DFT results

- FE PbZr0.5Ti0.5O3 (tetragonal, P4mm, (001) orientation) between the Rh-terminated faces of two RhAl(001) electrodes shorted together, 16 cation planes thick, ending in (Zr,Ti)O2 below and PbO above, ordered alloy, CsCl-type RhAl strained to fit the film, abrupt single-domain model: LDA on r2SCAN+rVV10 geometries (remark: not checked against measurements; the electrode is strained by up to 5.2%; a band edge is near the Fermi level in r2SCAN+rVV10, so carriers may spill into the film) change in mean electron barrier of both interfaces on polarization reversal (P_up − P_down) 0.42 eV
- ferroelectric Pca2_1 ZrO2(111) film sandwiched between Ru(0001) electrodes under short-circuit conditions, 6 cation planes thick, hcp Ru strained to fit the film, abrupt single-domain model, polarization counted from cubic fluorite, with 1/2 H added for each outermost cation at its top interface: TASK on r2SCAN+rVV10 geometries (remark: not checked against measurements) change in mean electron barrier of both interfaces on polarization reversal (P_up − P_down) -0.14 eV
- a shorted capacitor of wurtzite Al0.67Sc0.33N (0001) on Pt(111) and under Nb-ended NbN(111), 8 cation planes thick, ordered alloy with zigzag chains of the rarer cation, fcc Pt and rock-salt NbN strained to fit the film, abrupt single-domain model: TASK on r2SCAN+rVV10 geometries (remark: not checked against measurements; the top electrode is strained by up to 5.0%; a band edge is near the Fermi level in r2SCAN+rVV10, so carriers may spill into the film) change in mean electron barrier of both interfaces on polarization reversal (P_up − P_down) -0.85 eV
- wurtzite Al0.67Sc0.33N(0001) capacitor with short-circuited Pt(111) electrodes, 8 cation planes thick, ordered alloy with zigzag chains of the rarer cation, fcc Pt strained to fit the film, abrupt single-domain model, with Ga in place of all the outermost cations at its top interface: RPBE on r2SCAN+rVV10 geometries (remark: not checked against measurements) change in mean electron barrier of both interfaces on polarization reversal (P_up − P_down) 0.10 eV, ΔE (P_up state minus P_down state) -0.59 J/m²
- shorted Hf0.5Zr0.5O2-based FeCAP (Pca21 phase, (001) orientation) with CoSi2(001) electrodes terminated by silicon, 8 cation planes thick, ordered alloy, fluorite-type CoSi2 strained to fit the film, abrupt single-domain model, polarization counted from cubic fluorite, with 1/2 O added and 1/2 H added for each outermost cation at its top interface: PBEsol on r2SCAN+rVV10 geometries (remark: not checked against measurements; the electrode is strained by up to 5.1%; an electrode reconstructed; electrons in the film probably pin an interface's barrier) change in mean electron barrier of both interfaces on polarization reversal (P_up − P_down) -0.95 eV
- shorted capacitor of wurtzite Al0.67Sc0.33N (0001) on Al(111) and under Ru(0001), 8 cation planes thick, ordered alloy with zigzag chains of the rarer cation, fcc Al and hcp Ru strained to fit the film, abrupt single-domain model: RPBE on r2SCAN+rVV10 geometries (remark: not checked against measurements; an electrode reconstructed) change in mean electron barrier of both interfaces on polarization reversal (P_up − P_down) 0.29 eV, ΔE (P_up state minus P_down state) -1.07 J/m²
- a shorted capacitor of polar (Pca21) Hf0.5Zr0.5O2 (001) on Ti-ended TiN(111) and under Ta-ended TaN(111), 8 cation planes thick, ordered alloy, rock-salt TiN and rock-salt TaN strained to fit the film, abrupt single-domain model, polarization counted from cubic fluorite: LDA on r2SCAN+rVV10 geometries (remark: not checked against measurements; an electrode reconstructed) change in mean electron barrier of both interfaces on polarization reversal (P_up − P_down) 0.63 eV, ΔE (P_up state minus P_down state) -0.36 J/m²
- a shorted capacitor of polar (Pca21) Hf0.5Zr0.5O2 (001) between Ti-ended TiN(111) electrodes, 8 cation planes thick, ordered alloy, rock-salt TiN strained to fit the film, abrupt single-domain model, polarization counted from cubic fluorite, with Ta in place of all the outermost cations and 1/2 O added for each outermost cation at its top interface: TASK on r2SCAN+rVV10 geometries (remark: not checked against measurements) change in mean electron barrier of both interfaces on polarization reversal (P_up − P_down) 0.30 eV
- wurtzite AlN(0001) film sandwiched between Ti-terminated TiN(111) electrodes under short-circuit conditions, 8 cation planes thick, rock-salt TiN strained to fit the film, abrupt single-domain model, with 1 N added for each outermost cation at its top interface: RPBE on r2SCAN+rVV10 geometries (remark: not checked against measurements; an electrode reconstructed) change in mean electron barrier of both interfaces on polarization reversal (P_up − P_down) -0.54 eV, ΔE (P_up state minus P_down state) -3.51 J/m²
- metal-ferroelectric-metal stack of (001)-oriented P4mm BaTiO3 and Pt(001) electrodes at zero bias, 17 cation planes thick, ending in BaO, fcc Pt strained to fit the film, abrupt single-domain model, with Sr in place of all the outermost cations at its top interface: PBEsol on r2SCAN+rVV10 geometries (remark: not checked against measurements) change in mean electron barrier of both interfaces on polarization reversal (P_up − P_down) -0.37 eV, ΔE (P_up state minus P_down state) 0.37 J/m²
- a shorted capacitor of polar (Pca21) Hf0.5Zr0.5O2 (001) between Mo(110) electrodes, 8 cation planes thick, ordered alloy, bcc Mo strained to fit the film, abrupt single-domain model, polarization counted from cubic fluorite, with Hf in place of all the outermost cations at its top interface: PBEsol on r2SCAN+rVV10 geometries (remark: not checked against measurements) change in mean electron barrier of both interfaces on polarization reversal (P_up − P_down) -0.04 eV, ΔE (P_up state minus P_down state) 0.00 J/m²
- wurtzite Al0.67Sc0.33N(0001) capacitor with short-circuited Mo(110) electrodes, 8 cation planes thick, ordered alloy with zigzag chains of the rarer cation, bcc Mo strained to fit the film, abrupt single-domain model, with Al in place of all the outermost cations at its top interface: r2SCAN+rVV10 (remark: not checked against measurements) change in mean electron barrier of both interfaces on polarization reversal (P_up − P_down) -0.07 eV, ΔE (P_up state minus P_down state) 0.10 J/m², V_top for equally stable P↑ and P↓ states (first order) -0.05 V
- ferroelectric Pca2_1 HfO2(001) film sandwiched between Mo(110) electrodes under short-circuit conditions, 8 cation planes thick, bcc Mo strained to fit the film, abrupt single-domain model, polarization counted from cubic fluorite, with 1 O removed for each outermost cation at its top interface: TASK on r2SCAN+rVV10 geometries (remark: not checked against measurements) change in mean electron barrier of both interfaces on polarization reversal (P_up − P_down) -0.99 eV
- a shorted capacitor of polar (Pca21) Hf0.5Zr0.5O2 (001) between RuAl(110) electrodes, 8 cation planes thick, ordered alloy, CsCl-type RuAl strained to fit the film, abrupt single-domain model, polarization counted from cubic fluorite, with 1/2 O added for each outermost cation at its top interface: r2SCAN+rVV10 (remark: not checked against measurements) change in mean electron barrier of both interfaces on polarization reversal (P_up − P_down) -0.05 eV, ΔE (P_up state minus P_down state) -0.24 J/m², V_top for equally stable P↑ and P↓ states (first order) 0.22 V
- ferroelectric Pca2_1 Hf0.5Zr0.5O2(001) film sandwiched between W(110) electrodes under short-circuit conditions, 8 cation planes thick, ordered alloy, bcc W strained to fit the film, abrupt single-domain model, polarization counted from cubic fluorite, with Hf in place of all the outermost cations at its top interface: TASK on r2SCAN+rVV10 geometries (remark: not checked against measurements) change in mean electron barrier of both interfaces on polarization reversal (P_up − P_down) -0.02 eV
- a shorted capacitor of wurtzite Al0.67Sc0.33N (0001) between Ti-ended TiN(111) electrodes, 8 cation planes thick, ordered alloy with zigzag chains of the rarer cation, rock-salt TiN strained to fit the film, abrupt single-domain model, with Ru in place of the metal of the electrode's first plane at its top interface: RPBE on r2SCAN+rVV10 geometries (remark: not checked against measurements; the electrode is strained by up to 5.6%; an electrode reconstructed) change in mean electron barrier of both interfaces on polarization reversal (P_up − P_down) -0.42 eV, ΔE (P_up state minus P_down state) -1.58 J/m²